First-principles data

## tetragonal indium gallium aluminum phosphide InGa3Al2P6 (P-4m2)
PBEsol results
electron effective mass m*: 0.34 m₀